Computed values

Q: What does PBEsol give for FeCoPd4 in P21/m?
A: The near-Fermi-level density of states (DOS, window half-width ≈ 0.4 eV) is 0.986 states/eV per atom, the spin polarization near the Fermi level is -48.82 % and the maximum local spin moment is 3.151 μ_B.

Task: estimate the HSE06 result for ZrCoGe in Pnma (uniaxially strained by +2% along [010]).
Answer: near-Fermi-level density of states (DOS, window half-width ≈ 0.4 eV) 0.464 states/eV per atom, energy relative to the unstrained structure 3.936 meV atom⁻¹ and σ (uniaxial, tension positive) 4.287 GPa

Task: estimate the PBEsol result for B3Al5As3Bi5 in R3m (lattice fixed to that of B3Al5As3Sb5).
Answer: near-Fermi-level density of states (DOS, window half-width ≈ 0.4 eV) 0.168 states/eV per atom

Task: estimate the PBEsol result for Y3Sc2SiTe5 in C2/m ((010)-plane biaxial strain: +1.6%).
Answer: near-Fermi-level density of states (DOS, window half-width ≈ 0.4 eV) 0.307 states/eV per atom, energy relative to the unstrained structure 6.009 meV atom⁻¹ and direction-averaged in-plane stress σip (positive for tension) 2.016 GPa

Task: estimate the HSE06 result for Pb5Si4C3 in Pm.
Answer: near-Fermi-level density of states (DOS, window half-width ≈ 0.4 eV) 0.204 states/eV per atom

Q: What does rev-vdW-DF2 give for Ge8SiC7 in P3m1 ((0001)-plane biaxial strain: +1.6%)?
A: The near-Fermi-level density of states (DOS, window half-width ≈ 0.4 eV) is 0.248 states/eV per atom, the energy relative to the unstrained structure is 5.130 meV atom⁻¹ and the direction-averaged in-plane stress σip (positive for tension) is 3.709 GPa.

Task: estimate the LDA result for CuCo2Al3 in I4/mmm (shear strain of +2.25% between the [100] and [001] directions).
Answer: near-Fermi-level density of states (DOS, window half-width ≈ 0.4 eV) 0.512 states/eV per atom

Q: What does LDA+SOC give for TaMo3Se3Te5 in P3m1?
A: The near-Fermi-level density of states (DOS, window half-width ≈ 0.4 eV) is 0.273 states/eV per atom.

Task: estimate the r2SCAN+rVV10 result for ordered Ti5Ta0.5Nb0.5 in C2/m ((001)-plane biaxial strain: +1.2%).
Answer: near-Fermi-level density of states (DOS, window half-width ≈ 0.4 eV) 1.455 states/eV per atom, energy relative to the unstrained structure 0.818 meV atom⁻¹ and direction-averaged in-plane stress σip (positive for tension) 0.553 GPa

Task: estimate the PBEsol result for TaMo2 in P63/mmc.
Answer: near-Fermi-level density of states (DOS, window half-width ≈ 0.4 eV) 0.979 states/eV per atom, Hill-averaged shear modulus GH 57.68 GPa, aggregate Young's modulus Y (VRH) 160.5 GPa, elastic stiffness coefficient c11 344.6 GPa, elastic stiffness coefficient c12 194.0 GPa and elastic stiffness coefficient c13 209.5 GPa

Q: What does LDA give for Re3FeCo4 in I4/mmm (remark: doubtful)?
A: The near-Fermi-level density of states (DOS, window half-width ≈ 0.4 eV) is 1.125 states/eV per atom, the spin polarization near the Fermi level is -4.80 % and the maximum local spin moment is 1.518 μ_B.

Task: estimate the r2SCAN+SOC result for Sr2Cu2O5 in Pbam (-2.4% uniaxial strain along [100]).
Answer: near-Fermi-level density of states (DOS, window half-width ≈ 0.4 eV) 0.480 states/eV per atom

Q: What does optB88-vdW give for Nb6Zn7 in R-3m?
A: The near-Fermi-level density of states (DOS, window half-width ≈ 0.4 eV) is 0.684 states/eV per atom.

Task: estimate the SCAN result for Ru2CoNiAl4 in P4/mmm (P4/mmm-ordered, unlike-pair fraction 33%).
Answer: near-Fermi-level density of states (DOS, window half-width ≈ 0.4 eV) 0.485 states/eV per atom

Task: estimate the HSE06 result for MnFePtCo in Imm2 (-3.6% uniaxial strain along [100]) (remark: doubtful: it relaxed to a cell whose proportions differ from the given one's by over 8%).
Answer: near-Fermi-level density of states (DOS, window half-width ≈ 0.4 eV) 0.347 states/eV per atom, maximum local spin moment 4.250 μ_B and σ (uniaxial, tension positive) -5.463 GPa

Q: What does r2SCAN give for CeAgCd2 in Pm-3m?
A: The near-Fermi-level density of states (DOS, window half-width ≈ 0.4 eV) is 1.208 states/eV per atom, the spin polarization near the Fermi level is 56.78 % and the maximum local spin moment is 1.361 μ_B.

Task: estimate the PBEsol result for Ga2AlTe4 in P1.
Answer: near-Fermi-level density of states (DOS, window half-width ≈ 0.4 eV) 0.239 states/eV per atom and energy per atom referenced to the I-42m atomic arrangement 9.522 meV atom⁻¹

Q: What does r2SCAN+SOC give for Ag3Rh3Ir6Al4 in Cm (under 4 GPa pressure)?
A: The near-Fermi-level density of states (DOS, window half-width ≈ 0.4 eV) is 0.774 states/eV per atom.

Q: What does r2SCAN give for Y3Ni4Si4 in Immm?
A: The near-Fermi-level density of states (DOS, window half-width ≈ 0.4 eV) is 0.550 states/eV per atom.

Task: estimate the LDA result for HfV in Pm-3m (spins tetrahedral).
Answer: near-Fermi-level density of states (DOS, window half-width ≈ 0.4 eV) 1.612 states/eV per atom and maximum local spin moment 1.284 μ_B

Q: What does PBEsol give for Y2Co6Al3B in P-6m2 (-1% uniaxial strain along [0001])?
A: The near-Fermi-level density of states (DOS, window half-width ≈ 0.4 eV) is 0.998 states/eV per atom, the maximum local spin moment is 0.000 μ_B, the energy relative to the unstrained structure is 0.626 meV atom⁻¹ and the σ (uniaxial, tension positive) is -1.056 GPa.

Task: estimate the PBEsol result for YbFe2Ge2 in I4/mmm (opposite spins on successive (110) layers).
Answer: near-Fermi-level density of states (DOS, window half-width ≈ 0.4 eV) 2.891 states/eV per atom, maximum local spin moment 1.163 μ_B and relative energy vs. the run started from ferromagnetic order 7.29 meV per Fe atom

Task: estimate the rVV10 result for As3SeS2Cl3 in P1 (P1-ordered, unlike-pair fraction 40%).
Answer: near-Fermi-level density of states (DOS, window half-width ≈ 0.4 eV) 0.299 states/eV per atom and energy per atom referenced to the R3 atomic arrangement 74.00 meV atom⁻¹

Q: What does r2SCAN give for HfTiZr2Pt2Si6 in Cm?
A: The near-Fermi-level density of states (DOS, window half-width ≈ 0.4 eV) is 0.487 states/eV per atom.

Task: estimate the PBEsol result for Co6CdCu2Si3 in Cmmm.
Answer: near-Fermi-level density of states (DOS, window half-width ≈ 0.4 eV) 0.800 states/eV per atom

Q: What does PBEsol give for PdAgCuS4 in Imma?
A: The near-Fermi-level density of states (DOS, window half-width ≈ 0.4 eV) is 0.526 states/eV per atom.

Task: estimate the PBEsol result for Ru4Rh2NiAl7 in C2/m (under 6 GPa pressure).
Answer: near-Fermi-level density of states (DOS, window half-width ≈ 0.4 eV) 0.320 states/eV per atom

Q: What does revTPSS give for Ni3Ti-type TiPt3 (remark: doubtful: the average over energy may be far from the value at the Fermi level itself, and can even change the other way)?
A: The near-Fermi-level density of states (DOS, window half-width ≈ 0.4 eV) is 0.538 states/eV per atom.

Q: What does PBEsol give for Hg3Mn4S3Te4 in R3m (lattice fixed to that of Hg3Zn4S3Te4)?
A: The near-Fermi-level density of states (DOS, window half-width ≈ 0.4 eV) is 0.418 states/eV per atom, the spin polarization near the Fermi level is -42.07 % and the maximum local spin moment is 4.311 μ_B.

Q: What does PBEsol give for Zr8Cu2FeNi in P422 (+3.6% shear strain between [001] and [110])?
A: The near-Fermi-level density of states (DOS, window half-width ≈ 0.4 eV) is 1.209 states/eV per atom, the energy relative to the unstrained structure is 1.950 meV atom⁻¹ and the τ is 0.979 GPa.

Q: What does r2SCAN give for Ga5AlN2As4 in Cm (uniaxially strained by +1.5% along [001])?
A: The near-Fermi-level density of states (DOS, window half-width ≈ 0.4 eV) is 0.025 states/eV per atom, the energy relative to the unstrained structure is 1.917 meV atom⁻¹ and the σ (uniaxial, tension positive) is 2.213 GPa.

Task: estimate the WC result for Sn3CuAu2 in R-3c.
Answer: near-Fermi-level density of states (DOS, window half-width ≈ 0.4 eV) 0.359 states/eV per atom